Computed values

Calculations on Sr2InReN4 (P-1) with r2SCAN shifted to the HSE06 gap yield a theoretical onset above band gap of 0.32 eV, an onset of direct absorption at 10 per μm of 2.63 eV, a direct absorption at 589 nm of 0.00 per μm and an efficiency of an ideal solar cell 0.5 μm thick by direct absorption of 12.0 %.

Calculations on FrGd2CuS4 (Cmcm) with r2SCAN+rVV10 shifted to the HSE06 gap yield a theoretical onset above band gap of 0.84 eV, an onset of direct absorption at 10 per μm of 3.27 eV, a direct absorption at 589 nm of 0.61 per μm and an efficiency of an ideal solar cell 0.5 μm thick by direct absorption of 13.1 %.

Calculations on vanadium(IV) oxide (VO2) (Imm2) with r2SCAN+U shifted to the HSE06 gap yield a theoretical onset above band gap of 0.05 eV, an onset of direct absorption at 10 per μm of 1.96 eV and an efficiency of an ideal solar cell 0.5 μm thick by direct absorption of 27.5 %.

With r2SCAN+rVV10 shifted to the HSE06 gap, we obtain for C16H16Cl2GaNO3 (P-1) a theoretical onset above band gap of 0.09 eV, an onset of direct absorption at 10 per μm of 2.71 eV, a direct absorption at 589 nm of 0.00 per μm and an efficiency of an ideal solar cell 0.5 μm thick by direct absorption of 10.5 %.

With r2SCAN shifted to the HSE06 gap, we obtain for Ca3CrN3 (Cmcm) a theoretical onset above band gap of 0.07 eV, an onset of direct absorption at 10 per μm of 2.08 eV, a direct absorption at 589 nm of 11 per μm and an efficiency of an ideal solar cell 0.5 μm thick by direct absorption of 27.1 %.

Calculations on Rb2Li2PaS4 (C2/m) with r2SCAN+rVV10 shifted to the HSE06 gap yield a theoretical onset above band gap of 0.33 eV, an onset of direct absorption at 10 per μm of 4.91 eV, a direct absorption at 589 nm of 0.00 per μm and an efficiency of an ideal solar cell 0.5 μm thick by direct absorption of 8.1 %.

Calculations on BaRu(BO3)2 (R-3c) with r2SCAN shifted to the HSE06 gap yield a theoretical onset above band gap of 0.18 eV, an onset of direct absorption at 10 per μm of 2.10 eV and an efficiency of an ideal solar cell 0.5 μm thick by direct absorption of 14.5 %.

Calculations on W3MoTe2Se6 (P-6m2) with r2SCAN+rVV10 shifted to the HSE06 gap yield a theoretical onset above band gap of 0.47 eV, an onset of direct absorption at 10 per μm of 1.82 eV, a direct absorption at 589 nm of 20 per μm and an efficiency of an ideal solar cell 0.5 μm thick by direct absorption of 20.1 %.

Calculations on K2FeS2F (P-3m1) with r2SCAN shifted to the HSE06 gap yield a theoretical onset above band gap of 0.05 eV, an onset of direct absorption at 10 per μm of 2.06 eV and an efficiency of an ideal solar cell 0.5 μm thick by direct absorption of 21.6 %.

Calculations on CrTi3Sb2(PO4)6 (P1) with r2SCAN+U shifted to the HSE06 gap yield a theoretical onset above band gap of 0.01 eV, an onset of direct absorption at 10 per μm of 1.60 eV, a direct absorption at 589 nm of 2.4 per μm and an efficiency of an ideal solar cell 0.5 μm thick by direct absorption of 27.6 %.

Calculations on Li2Ce2O2TeSe (P4mm) with r2SCAN shifted to the HSE06 gap yield a theoretical onset above band gap of 0.15 eV, an onset of direct absorption at 10 per μm of 5.23 eV, a direct absorption at 589 nm of 0.00 per μm and an efficiency of an ideal solar cell 0.5 μm thick by direct absorption of 6.5 %.

With r2SCAN shifted to the HSE06 gap, we obtain for AgInF5 (Immm) a theoretical onset above band gap of 0.24 eV, an onset of direct absorption at 10 per μm of 3.04 eV, a direct absorption at 589 nm of 0.00 per μm and an efficiency of an ideal solar cell 0.5 μm thick by direct absorption of 5.8 %.

Calculations on LiCeCuP2 (P3m1) with r2SCAN shifted to the HSE06 gap yield a theoretical onset above band gap of 0.33 eV, an onset of direct absorption at 10 per μm of 1.65 eV, a direct absorption at 589 nm of 39 per μm and an efficiency of an ideal solar cell 0.5 μm thick by direct absorption of 23.4 %.

Calculations on U3O7S (Pm) with r2SCAN+U shifted to the HSE06 gap yield a theoretical onset above band gap of 0.02 eV, an onset of direct absorption at 10 per μm of 2.27 eV, a direct absorption at 589 nm of 0.00 per μm and an efficiency of an ideal solar cell 0.5 μm thick by direct absorption of 16.9 %.

Calculations on Gd4TiO4Se4 (C2/m) with r2SCAN shifted to the HSE06 gap yield a theoretical onset above band gap of 0.11 eV, an onset of direct absorption at 10 per μm of 1.69 eV and an efficiency of an ideal solar cell 0.5 μm thick by direct absorption of 29.9 %.

With r2SCAN shifted to the HSE06 gap, we obtain for Li3Pm2DySe6 (C2/m) (remark: 4f levels left out) a theoretical onset above band gap of 1.05 eV, an onset of direct absorption at 10 per μm of 3.34 eV, a direct absorption at 589 nm of 0.00 per μm and an efficiency of an ideal solar cell 0.5 μm thick by direct absorption of 1.7 %.